DFT results

Within transition-state theory on rev-vdW-DF2//r2SCAN+rVV10, the reaction SiH4(g) → SiH3* + H* (dissociative adsorption) at the two atoms of one dimer (bare Si and bare Si) on clean Si(001)-(2×1) with a single substitutional Sn in the top layer, at the nearest equivalent site not directly bonded to the reaction site (2.36 nm² supercell) (remark: r2SCAN+rVV10 missed its lab check on barriers) is found to have a log10 of the rate constant in s⁻¹ from the adsorbed state at 800 °C of 10.5. Diffusion of nitrogen-site carbon via nitrogen vacancies in AlN (path: the lowest for long-range travel within one plane, charge 0) was studied in r²SCAN (remark: a rival form or path lies close; not checked against measurements), where its lowest principal component of the activation elastic dipole tensor, transition state minus the orientation average of the ground state (positive if the crystal expands) equals -0.8 eV, its middle principal value of the elastic dipole difference between the transition state and the orientational average of the ground state, positive for expansion equals 1.6 eV and its largest principal value of the saddle-point elastic dipole tensor relative to the orientationally averaged ground-state dipole tensor (positive for lattice expansion) equals 18.0 eV. Within r2SCAN+rVV10//rev-vdW-DF2, the CH₂CCHC adsorbate on Ni(111) (remark: the same calculation in rev-vdW-DF2 missed its lab check) is found to have a formation energy with CH₄(g) and H₂(g) as reference states of 5.18 eV. the aqueous cleavage of the Si-N bond of Si(NH2)3-N(CH3)2 (a cluster model of SiCN) by water (3 further explicit waters, in pure water, associative path) was studied in ωB97M-V/SMD//B3LYP-D4 (remark: this method missed its lab check), where its ΔG of the reactant complex vs. separated reactants (25 °C) equals 6.8 kJ mol⁻¹, its Gibbs free energy of the first transition state (Si-O bond formation) relative to the separated reactants at 25 °C equals 52.5 kJ mol⁻¹, its ΔG(separated reactants → intermediate adduct) at 25 °C equals -11.3 kJ mol⁻¹, its ΔG‡(TS2) with respect to the separated reactants for Si–N bond scission at 25 °C equals -10.0 kJ mol⁻¹ and its free energy of the product complex with respect to the isolated reactants at 25 °C equals -43.0 kJ mol⁻¹. The reaction GeH4(g) + Cl* → H* + GeH3Cl(g) (exchange with a surface group; the two bonds swap partners) at a surface Ge atom next to Si on chlorine-passivated silicon (001) surface with 2×1 periodicity (2.36 nm² supercell) was studied in RPBE//r2SCAN+rVV10 (remark: not checked against measurements), where its activation barrier relative to the adsorbed state equals 1.97 eV, its apparent activation energy (TS relative to the separated reactants) equals 2.05 eV, its Eb,rev referenced to the adsorbed products equals 1.19 eV and its overall barrier height, largest energy difference between any state and a later, higher one, counting desorption equals 2.05 eV. The reaction Cl* + H* → HCl(g) (recombinative desorption) with one atom from each of two neighbouring top atoms that aren't dimerised (SiH-Cl and GeH-H) on otherwise H-passivated Si(001)-2×1 surface (2.36 nm² supercell) was studied in ωB97M-V//r2SCAN+rVV10 (remark: r2SCAN+rVV10 missed its lab check on barriers; a lower path may exist), where its ΔE‡ equals 2.25 eV and its Eb,rev referenced to the adsorbed products equals 1.55 eV. Osmium substituting for silicon in β-Si₃N₄ (net spin moment: 0 μB for charge 0, 1 μB for charge -1) was studied in HSE (remark: from an extrapolated curve; such barriers missed their lab check, and real ones can be far lower), where its Eb,n (classical, CC diagram, q = 0 before capture) equals 0.76 eV. Within rev-vdW-DF2 with HSE06 band edges, Ni on Sr's site in cubic SrTiO3 (Pm-3m) (with the pure elements as reservoirs) (remark: not checked against measurements) is found to have a formation energy ΔEf with the Fermi level at the center of the bandgap of 6.50 eV and a most stable charge state with the Fermi level at midgap of 0.00 e. Within r2SCAN with a full core hole, an O atom (neighbours Zn at 1.92 Å (which has 4 O), In at 2.18 Å (6 O), In at 2.23 Å (5 O), In at 2.38 Å (3 O); 3.76 Å from the defect) at an O vacancy (charge 0; the missing O was bonded to 2 In and 1 Zn; nearest metals In at 1.7 Å, Zn at 2.0 Å, In at 2.2 Å, In at 3.1 Å and Zn at 3.8 Å) in amorphous In-Zn mixed oxide with a molar In-to-Zn ratio of 1:1 (remark: such values missed their lab check; a learned potential made the glass) is found to have a chemical shift of the O K absorption edge onset vs. the same atom with the defect absent of -0.18 eV and an O K-edge XAS spectral centroid relative to that of the same atom in the absence of the defect of -0.05 eV. Within r²SCAN, a solute C atom at the [1-10] symmetric tilt CSL boundary Σ27(115) in fcc Cu (solute in its most stable interstitial site, area per solute 1.00 nm²) (remark: this method missed its lab check) is found to have an E_seg vs. interstitial solute in bulk Cu (E_seg < 0: segregation favored) of -0.55 eV. Within HSE06 ΔSCF, a Si atom (bonded to 2 O at 1.61 to 1.63 Å and 2 Si at 2.40 to 2.45 Å; 1.7 Å from the defect's centre; 1.3 Å into the Si from the interface) at a regular Si-Si bond with added S (charge 0; 1.6 Å into the Si from the interface) in a stack of SiO₂ on (001) silicon (model 2) (remark: atoms' shifts narrowly missed their lab check; one small model of the interface; the passivant doesn't stay bonded at the defect; the named bond stays whole, and another breaks; the frozen core made Si's shifts 12% too large in test molecules) is found to have a Si 2p CLS vs. the average BE inside defect-free Si of 1.70 eV. Within transition-state theory on r2SCAN+rVV10, the reaction Ge-H* + SiH2Cl2 → Ge-Cl* + SiH3Cl on Ge(100)-(2×1), with one H on each dimer atom (1.28 nm² cell, gas at 10 Pa) (remark: this method missed its lab check on sticking probabilities) is found to have an Arrhenius activation energy for reaction from the adsorbed state (250 °C) of 1.35 eV, a log10 of the first-order pre-exponential factor for reaction of the adsorbed species in s⁻¹ at 250 °C of 12.3, a decadic logarithm of the rate coefficient in s⁻¹ for reaction out of the adsorbed state at 250 °C of -0.7, a base-10 logarithm of the reverse rate coefficient in s⁻¹ at 250 °C of 0.9 and a log10 of the reaction probability per surface collision at 250 °C of -14.5. tin at the commensurate interface between Cu(111) and the Ta-terminated (0001) surface of trigonal Ta₂N (areal solute density 1/0.72 nm⁻², commensurate 13:9 surface cells, θ = 13.9°, ε(Ta₂N) = -1.2%, -1.2%) was studied in GGA-PBEsol (remark: the same calculation in r2SCAN missed its lab check; an idealized interface, with no sites tried inside the Ta2N; the conductor would break within itself first), where its ΔW_sep per solute atom (Rice-Wang), solute on the Cu fracture surface, negative for embrittlement equals -1.16 eV. Within r2SCAN + one-dimensional multiphonon theory with HSE06 coupling, interstitial Co in α-Al2O3 (R-3c) (net spin 2 μB at charge +1 and 1 μB at charge 0) (remark: one charge is never the lowest (negative U); from an extrapolated curve; other routes probably dominate; such values missed their lab check badly, and real capture can be far faster) is found to have a direct multiphonon electron capture cross-section at 300 K, charge state +1 of 3.9e-24 cm². a TiO₂/SnO₂ superlattice (rutile phase, (001) stacking) (orthorhombic Amm2, 3:3 cation planes per period, zero-stress geometry, ideal rutile frame with a ≤ b) was studied in GGA-PBEsol (remark: not checked against measurements; undoped rutile TiO2 comes out much too soft), where its average a-axis polar displacement of titanium atoms equals 0.081 Å, its b component of the average Ti polar displacement equals 0.081 Å and its mean Ti polar displacement along the c axis equals 0.000 Å. the aqueous equilibrium C2H6O7P2²⁻ ⇌ C2H5O7P2³⁻ + H⁺ (ligand, in any protonation state: 1-hydroxyethane-1,1-diphosphonate) was studied in LC-ωPBE-D3(BJ)/SMD//B3LYP-D4 with no outer waters and a literature proton hydration energy (remark: the same calculation in ωB97M-V/SMD missed its lab check; the method's mean absolute error on like measurements is 3.8 log units), where its acidity constant pK_a at 25 °C equals 11.1.